First-principles data

* monoclinic ordered PtGe<sub>0.125</sub>Si<sub>0.875</sub> in Pm, strained +1.5% in shear between [100] and [001]: PBEsol density of states within about 0.4 eV of the Fermi level 0.255 states/eV per atom, energy relative to the unstrained cell 1.062 meV/atom, shear stress 1.512 GPa
* monoclinic Ta<sub>6</sub>CP<sub>5</sub> in P2/m: PBE density of states within about 0.4 eV of the Fermi level 0.536 states/eV per atom
* Co7Si4 in P-6m2: WC density of states within about 0.4 eV of the Fermi level 1.037 states/eV per atom, spin polarisation near the Fermi level -18.76 %, largest spin moment on one atom 0.821 μB
* trigonal niobium molybdenum sulfide (NbMoS<sub>4</sub>) in P-3m1, ε<sub>biax</sub> = +1.6% in the (0001) plane: r2SCAN+D3(BJ) (remark: doubtful: the average over energy may be far from the value at the Fermi level itself, and can even change the other way) density of states within about 0.4 eV of the Fermi level 0.349 states/eV per atom
* TiMn<sub>2</sub> Laves phase: PBE density of states within about 0.4 eV of the Fermi level 1.266 states/eV per atom
* hexagonal TaTi<sub>2</sub>C<sub>2</sub>Si in P-6m2: AM05 density of states within about 0.4 eV of the Fermi level 0.360 states/eV per atom
* hexagonal Zr<sub>6</sub>BSnSi in P-62c: WC (remark: doubtful) density of states within about 0.4 eV of the Fermi level 0.719 states/eV per atom
* Hf3Nb2Mo3N8 in Pm, +3% uniaxial strain along [100]: r2SCAN density of states within about 0.4 eV of the Fermi level 0.386 states/eV per atom